Calculated properties

| formula | case | theory | remark | result |
|---|---|---|---|---|
| the reaction Ni(Cp)* → Ni* + (Cp)* on Al-terminated Ni2Al3(10-11) | - | optB88-vdW//rev-vdW-DF2 | this method puts whole depositions too far uphill | reaction energy at infinite separation of the adsorbed species 0.59 eV |
| NH2/H-terminated AlN(10-10) (one NH2 per surface Al, one H per surface N) | reaction N-AlMeCl* + NH2 → N-AlCl(NH2)* + Me (ligand's substitution by a radical; following N-H* + AlMe2Cl → N-AlMeCl* + CH4; the grafted Al is bonded to one N and one NH2 of the surface), periodic cell with a 0.93 nm² cross section | r²SCAN+rVV10 | not checked against measurements | E(separated products) − E(separated reactants) -1.21 eV; E(adsorbed products before desorption) − E(separated reactants) -1.42 eV; desorption energy of the gas-phase product 0.21 eV |
| NH3* → NH2* + H* on EtCp-precovered Ru(10-15) (1.8 EtCp/nm²) | simulation cell of 1.69 nm² in the surface plane | rev-vdW-DF2 | not checked against measurements | reaction energy at infinite separation of the adsorbed species -0.84 eV |
| *CH3C(CH)(O)O → *CH3C(C)(O)O + *H over Ir(100) | - | r²SCAN+rVV10//rev-vdW-DF2 | not checked against measurements | reaction energy at infinite separation of the adsorbed species 0.06 eV |